DFT results

## TiN(111), with a full layer of O in the places of the next N, and H on one O in three, (dimethylamino)trimethylsilane adsorbed, 0.93 nm² cell
r²SCAN+rVV10 results
remark: not checked against measurements
energy change on adsorption of the intact molecule (negative if bound): -1.21 eV